First-principles data

SrCa2GeI2(001) slab (space group C2/m, no. 12), slab: large / the study of adsorption in HSE06+D4 (starting from r²SCAN+rVV10's structures) / ΔE_ads(CO) at the HSE06-D4 level -0.81 eV
NaAgGeF6 (space group P321) / HSE06 / volume 15.1 Å^3/atom
Mg12TeS11 (space group Pmmm, no. 47) / r2SCAN / mass density 2.91 g/cm3 / E_compound − E_competing phases 38 meV/atom / cohesion energy 3.89 eV/atom
UMo26 (space group Im-3m, no. 229) / r2SCAN / mass density 10.65 g/cm3 / E_compound − E_competing phases 36 meV/atom / cohesion energy 5.59 eV/atom / DOS at the Fermi level 0.60 per eV per atom